Computed values

r2SCAN+rVV10 predicts that Pca2₁ ZrO2 with 6.25% Ce on the cation sites (biaxially strained (+3%) (111) film, single Zr30Ce2O64 SQS, coherent polarization reversal through the tetragonal structure) (remark: the tetragonal structure is distorted) has an average relative displacement of anions and cations on polarization reversal of 0.446 Å and a path-averaged effective charge of an anion of -1.94 e. r2SCAN+rVV10 predicts that Pca2₁ ZrO2 with 6.25% Ge on the cation sites (at zero stress, one Zr30Ge2O64 SQS realization, spatially uniform switching, roles of polar and spacer layers exchanged) has an average relative displacement of anions and cations on polarization reversal of 0.468 Å and a path-averaged effective charge of an anion of -1.94 e. r2SCAN+rVV10 gives polar orthorhombic (Pca21) HfO2 with Al on 6.25% of the cation sites, Y on 6.25% of the cation sites and compensating vacancies on 3.12% of the O sites (stress-free, one quasi-random Hf28Al2Y2O62 cell, uniform polarization reversal with the polar and spacer layers swapping roles) (remark: the polar phase is strongly distorted) an average relative displacement of anions and cations on polarization reversal of 0.365 Å and a path-averaged effective charge of an anion of -1.97 e. r2SCAN+rVV10 predicts that Al- and Ta-codoped o-HfO2 (Pca2₁), Al at 3.12% and Ta at 3.12% of the cation sublattice (zero stress, one Hf30AlTaO64 SQS supercell, coherent switching path through the t-phase) (remark: the tetragonal structure is distorted) has an average relative displacement of anions and cations on polarization reversal of 0.547 Å and a path-averaged effective charge of an anion of -1.95 e. r2SCAN+rVV10 gives Pca2₁ HfO2 with 3.12% Si on the cation sites (no applied stress, one quasirandom Hf31SiO64 supercell, single-domain homogeneous reversal, Pbcm-mediated, O crossing from one side of the cation planes to the other) an average relative displacement of anions and cations on polarization reversal of 0.737 Å and a path-averaged effective charge of an anion of -2.05 e. r2SCAN+rVV10 predicts that polar orthorhombic (Pca21) ZrO2 with Sn on 6.25% of the cation sites and uncompensated vacancies on 3.12% of the O sites (stress-free, one quasi-random Zr30Sn2O62 cell, uniform polarization reversal with oxygen crossing the cation planes, through Pbcm) has an average relative displacement of anions and cations on polarization reversal of 0.685 Å and a path-averaged effective charge of an anion of -2.10 e. r2SCAN+rVV10 predicts that wurtzite GaN with Er on 33.3% of the cation sites (stress-free, one quasi-random Ga32Er16N48 cell, uniform polarization reversal through the layered hexagonal structure) has an average relative displacement of anions and cations on polarization reversal of 1.175 Å and a path-averaged effective charge of an anion of -3.02 e. r2SCAN+rVV10 predicts that Al:HfO2 (polar Pca2_1, 12.5% cation substitution, adjacent cation planes ⊥ a filled in sequence, compensating vacancies on 3.12% of O sites) (polar–spacer layer exchange pathway, uniform ferroelectric switching in a Hf28Al4O62 supercell at zero stress) has an average relative displacement of anions and cations on polarization reversal of 0.412 Å and a path-averaged effective charge of an anion of -1.94 e. r2SCAN+rVV10 gives polar o-ZrO2 with 3.12% of the cations replaced by Ba and 1.56% of the O sites left vacant as compensation (+1% biaxially strained (111) film, disorder represented by a single Zr31BaO63 SQS, concerted polarization flip, polar and spacer layers exchanging roles) an average relative displacement of anions and cations on polarization reversal of 0.523 Å and a path-averaged effective charge of an anion of -1.96 e. r2SCAN+rVV10 gives polar o-ZrO2 with 3.12% of the cations replaced by Sr and 1.56% of the O sites left vacant as compensation (+3% biaxially strained (001) film, disorder represented by a single Zr31SrO63 SQS, concerted polarization flip, polar and spacer layers exchanging roles) an average relative displacement of anions and cations on polarization reversal of 0.442 Å and a path-averaged effective charge of an anion of -1.83 e. r2SCAN+rVV10 predicts that polar orthorhombic (Pca21) HfO2 with Sr on 3.12% of the cation sites and compensating vacancies on 1.56% of the O sites ((001) film at +1% biaxial strain, one quasi-random Hf31SrO63 cell, uniform polarization reversal through the tetragonal structure) (remark: the tetragonal structure is no minimum here, so the path may pass by others) has an average relative displacement of anions and cations on polarization reversal of 0.517 Å and a path-averaged effective charge of an anion of -1.91 e. r2SCAN+rVV10 predicts that La-doped wurtzite Al0.67Sc0.33N with La on 16.7% of cation sites ((0001) layer under equibiaxial strain of +2%, one Al24Sc16La8N48 special quasi-random cell, domain-wall-free polarity inversion through the h-BN-like layered structure) has an average relative displacement of anions and cations on polarization reversal of 0.897 Å and a path-averaged effective charge of an anion of -3.08 e.